At the PBEsol level, orthorhombic Sr₂ZnPAs [Cmc2₁, orthorhombic] shows an electron effective mass of 0.14 m_e.
According to r2SCAN+D3(BJ)-ATM, rhombohedral AlRhF₆ [R-3, rhombohedral] (remark: doubtful) has an electron effective mass of 4.94 m_e.